Calculated properties

At the r²SCAN level, Na₂PdO₃ (C2/m) shows a wavenumber of the lowest-lying optical phonon at the Brillouin zone centre (negative if imaginary) of 142.0 1/cm, a one-third of the trace of the high-frequency dielectric tensor of 5.567 and a direction-averaged n(0) of 2.359.

At the LDA level, PtAu2Zn (P4mm) shows an electronic density of states near the Fermi level (within about 0.2 eV) of 0.298 states/eV per atom and an average band velocity magnitude at EF of 9.821 10⁵ m/s.

At the r²SCAN+D3(BJ) level, V₂Se (P4/nmm) (on the lattice of Ta2Se) (remark: without LO-TO splitting) shows a top zone-centre optical mode of 319 1/cm.

At the PET-OMat-S (machine-learned potential) level, Ti₄CN₃ (I4/mmm) shows an average volume per atom of 10 Å³/atom.

According to HSE, Na₂YBiTe₃Se (Pm) has a computed band gap Eg of 2.1 eV.

According to r²SCAN, Hf₃FeRh₂ (P4/mmm) has an electronic density of states near the Fermi level (within about 0.2 eV) of 0.651 states/eV per atom, a DOS spin polarization near EF of 21.72 % and a maximum spin magnetic moment on a single atom of 1.664 μ_B.

According to MACE-MPA-0 (machine-learned potential), SrIrCuZn (R3m) has an average volume per atom of 22 Å³/atom.

At the TASK level, Na₂Rh (Fm3̄m) (at 3 GPa) (remark: doubtful: the run may have ended in a false, metastable or unconverged electronic or spin state) shows a total magnetic moment per atom of 0.0 Bohr magnetons per atom.

At the HSE level, PdPt₅Fe₂ (I4/mmm) (remark: not the ground state) shows an electronic density of states near the Fermi level (within about 0.2 eV) of 0.392 states/eV per atom, a DOS spin polarization near EF of -25.23 % and a maximum spin magnetic moment on a single atom of 3.845 μ_B.

According to PET-OMAD-S (machine-learned potential), ordered Sn₀.₄Ge₀.₆ (Imma) has a θD^el of 234.3 K.

According to LDA (VWN), Mg₂Al₂S₃Te₂ (P3̄m1) has a harmonic mean of the directional hole effective masses of 0.347 m_e.

At the MS0 level, La₂Pt₂SbAs (C2/m) shows an electronic density of states near the Fermi level (within about 0.4 eV) of 0.374 states/eV per atom.

According to HSE, CaMgIn (P4/nmm) (at 2 GPa) has an average volume per atom of 27 Å³/atom.

At the r²SCAN level, KTiO3 (C2/m) shows a heat of formation of -2.5 eV atom⁻¹.

At the LDA level, GaAlAsN (R3m) shows a computed band gap Eg of 0.0 eV.

At the LDA level, antiperovskite Mn4N (Pm-3m) shows a total magnetic moment per atom of 2.2 Bohr magnetons per atom. As measured, Mn4N (Pm-3m) has a saturation moment per atom of 0.228 μB (ε, 77 K, magnetic measurement).

According to r²SCAN, Sr2AuBiO6 (C2/m) (+1.6% biaxial strain in the (010) plane, other dimensions held) has a strain energy of 5.507 meV atom⁻¹ and a ⟨σ∥⟩ (tension positive) of 3.521 GPa.

At the CHGNet 0.3.0 (machine-learned potential) level, FeNiO3 (R-3) shows a wavenumber of the lowest-lying optical phonon at the Brillouin zone centre (negative if imaginary) of 106.0 1/cm.

At the MACE-MPA-0 (machine-learned potential) level, ScNi₄Pb (Cmmm) shows a wavenumber of the lowest-lying optical phonon at the Brillouin zone centre (negative if imaginary) of -49.16 1/cm.

At the vdW-DF level, InAlO3 (R32) shows a me* of 0.28 m_e.

At the r²SCAN level, ordered Sc₀.₅In₀.₅N (Pmn2₁) shows a heat of formation of -1.0 eV atom⁻¹.

According to DD-r²SCANH, layered hexagonal MgMoN₂ (-1% uniaxial strain along [0001]) has a computed band gap Eg of 1.1 eV.

According to PET-MAD-S 1.6 (machine-learned potential), MgK₂ZnH₅F (I4mm) has a θD^el of 471.5 K.

According to r²SCAN+D3(BJ), zinc hexafluorotitanate (Fm3̄m) has a heat of formation of -3.3 eV atom⁻¹.